Crystal & Symmetry & System & Functional & Remark & Result & experiment \\
\hline
In3ScO6 & R-3 & - & r2SCAN+D3(BJ) & - & lowest optical phonon at the zone centre (negative if imaginary) 93.78 cm⁻¹; mean electronic relative permittivity 4.285; long-wavelength refractive index (mean over directions) 2.070; birefringence (extraordinary less ordinary index) -0.033 & - \\
Pd$_{4}$Zr$_{3}$P$_{4}$ & I$\bar{4}$2m, no. 121 & - & MS1 & - & density of states within about 0.4 eV of the Fermi level 0.278 states/eV per atom & - \\
AlZnNi & P4$_{2}$/mmc, no. 131 & - & HSE06 & - & elastic constant C33 260.0 GPa; elastic constant C44 59.12 GPa; Poisson's ratio (Hill average) 0.268; longitudinal speed of sound in a polycrystal 5.907 km/s; transverse speed of sound in a polycrystal 3.328 km/s; elastic Debye temperature 448.5 K & - \\
Al2Tl2SSe3 & P3m1 & -2% biaxial strain in the (0001) plane & r2SCAN & - & lowest optical phonon at the zone centre (negative if imaginary) 30.84 cm⁻¹ & - \\
Fr2PIBr4 & I4mm & - & PET-MAD-S 1.6 (machine-learned potential) & - & elastic constant C44 8.75 GPa; highest zone-centre vibration of the computed cell 316.1 cm⁻¹; energy of mixing from Fr2PBr5 and Fr2PI5 in the I4mm structure 11.69 meV/atom; Poisson's ratio (Hill average) 0.307; longitudinal speed of sound in a polycrystal 2.118 km/s; transverse speed of sound in a polycrystal 1.117 km/s & - \\
CuNaC$_{2}$ & P4/mmm, no. 123 & +1% uniaxial deformation along [100] & DD-r2SCANH & - & calculated band gap 2.59 eV & - \\
Zn$_{3}$Pt$_{2}$Sc & P6/mmm, no. 191 & - & HSEsol & - & volume 15.9 Å³ per atom & - \\
Mo7Ir & Pm-3 & - & PBEsol & - & calculated band gap 0.00 eV & - \\
L12-ordered Pt$_{3}$Co & - & - & r2SCAN & - & lattice constant a 3.870 Å; density 18.45 g/cm³; mean distance to the nearest neighbour 2.737 Å & a = 3.831 Å (Cu3Au (L1_2) type, ordered at 700 C) \\
FeTaO4 & F222 & - & N12 & - & volume 12.0 Å³ per atom & - \\
AlGaAsSb & Pmc2$_{1}$, no. 26 & under biaxial strain of +1% in the (100) plane & r2SCAN & without LO-TO splitting & highest zone-center phonon 344 cm⁻¹ & - \\
ZrS$_{2}$ & R$\bar{3}$m, no. 166 & - & PBE0 & - & calculated band gap 2.27 eV & ZrS2 (phase not stated): band gap 1.68 eV (single crystal, 298 K, indirect, E perpendicular to c, optical transmission) \\
GaIn$_{2}$Ir$_{3}$Hf$_{3}$Mg$_{3}$ & Imm2, no. 44 & - & r2SCAN+rVV10 & doubtful & electron effective mass 1.07 electron masses & - \\
RhPt$_{3}$ & Pm$\bar{3}$m, no. 221 & under 6 GPa & r2SCAN & - & volume 14.6 Å³ per atom & - \\
BiCdSrF & P4/nmm, no. 129 & -2% uniaxial deformation along [110] & PET-OMat-S (machine-learned potential) & - & volume 25.5 Å³ per atom & - \\
ordered LiI$_{0.5}$Br$_{0.5}$ & I$\bar{4}$2d, no. 122 & - & vdW-DF-cx & - & elastic Debye temperature 132.9 K & - \\